Simulation summary

Crystal & Symmetry & Case & Functional & Remark & Result \\
\hline
Zr$_{2}$PdNiGe$_{4}$ & Pm & Si$_{Ge}$ center (next to 3 Ge, 2 Ni, 2 Pd and 2 Zr), on 1 of 16 sublattice sites & DFT-PBEsol & - & near-Fermi-level density of states (DOS, window half-width ≈ 0.4 eV) 0.366 states/eV per atom \\
CdSnS$_{2}$ & P4/mmm & V$_{Sn}^{0}$ center, supercell of 32 atoms & r2SCAN+D3(BJ) & - & near-Fermi-level density of states (DOS, window half-width ≈ 0.4 eV) 0.190 states/eV per atom \\
ZrTa$_{2}$Si$_{2}$ & P4/mbm & - & r2SCAN+SOC & - & near-Fermi-level density of states (DOS, window half-width ≈ 0.4 eV) 0.285 states/eV per atom \\
EuIrPt & Imma & - & WC & - & near-Fermi-level density of states (DOS, window half-width ≈ 0.4 eV) 2.391 states/eV per atom; spin polarization around the Fermi energy 78.59 %; largest single-site spin moment (m$_{max}$) 6.590 μ_B \\
CaRh$_{2}$GaSi & I4mm & In$_{Ga}$ center, on 1 of 5 sublattice sites & DFT-r2SCAN & - & near-Fermi-level density of states (DOS, window half-width ≈ 0.4 eV) 0.381 states/eV per atom \\
TaCo$_{3}$ & P6$_{3}$/mmc & Ni$_{Co}$ center, on 1 of 18 sublattice sites & SOGGA11 & doubtful: the average over energy may be far from the value at the Fermi level itself, and can even change the other way & near-Fermi-level density of states (DOS, window half-width ≈ 0.4 eV) 1.075 states/eV per atom \\
Mg2Sc3MnS8 & R-3m & neutral Cu interstitial, 28-atom cell & DFT-PBEsol & - & near-Fermi-level density of states (DOS, window half-width ≈ 0.4 eV) 0.113 states/eV per atom; spin polarization around the Fermi energy 86.69 %; net spin magnetization integrated over the cell 9 μ_B; largest single-site spin moment (m$_{max}$) 3.883 μ_B \\
ZrMoSeTe$_{3}$ & P3m1 & V$_{Te}^{0}$ center (site 3 of 3), supercell of 24 atoms & optB86b-vdW & doubtful: the average over energy may be far from the value at the Fermi level itself, and can even change the other way & near-Fermi-level density of states (DOS, window half-width ≈ 0.4 eV) 0.320 states/eV per atom \\
Zn3Al2Sn3N8 & Pm & - & r2SCAN+SOC & - & near-Fermi-level density of states (DOS, window half-width ≈ 0.4 eV) 0.101 states/eV per atom \\
Zr$_{2}$PtPdAlGa & Amm2 & - & r2SCAN+SOC & - & near-Fermi-level density of states (DOS, window half-width ≈ 0.4 eV) 0.578 states/eV per atom \\
TiNbMn$_{4}$ & P$\bar{3}$m1 & - & LAK & doubtful: the cells may be in different spin or electronic states, so their differences needn't come from the stated change & near-Fermi-level density of states (DOS, window half-width ≈ 0.4 eV) 1.278 states/eV per atom \\
FeNiAs & P$\bar{6}$2m & Pt$_{Ni}$ center, on 1 of 9 sublattice sites & HSEsol & not the ground state & near-Fermi-level density of states (DOS, window half-width ≈ 0.4 eV) 0.257 states/eV per atom; spin polarization around the Fermi energy 23.34 %; net spin magnetization integrated over the cell 26.96 μ_B; largest single-site spin moment (m$_{max}$) 3.131 μ_B \\
ScPt2Si2 & P4/nmm & Sn substituting for Si (4-fold site), 1 in 16 & DFT-PBEsol & - & near-Fermi-level density of states (DOS, window half-width ≈ 0.4 eV) 0.436 states/eV per atom \\
Sn3Se4 & R-3m & neutral Sn vacancy (site 1 of 2), 28-atom cell & vdW-DF-C09 & - & near-Fermi-level density of states (DOS, window half-width ≈ 0.4 eV) 0.437 states/eV per atom \\
Ir2Ni4GaSi & P-4m2 & Co substituting for Si, 1 in 4 & r2SCAN+rVV10 & - & near-Fermi-level density of states (DOS, window half-width ≈ 0.4 eV) 0.713 states/eV per atom; spin polarization around the Fermi energy -47.68 %; net spin magnetization integrated over the cell 14.31 μ_B; largest single-site spin moment (m$_{max}$) 2.082 μ_B \\
Sc2Ir5P2 & P4/mmm & Au substituting for Ir (14-fold site), 1 in 20 & OFR2 & - & near-Fermi-level density of states (DOS, window half-width ≈ 0.4 eV) 0.316 states/eV per atom \\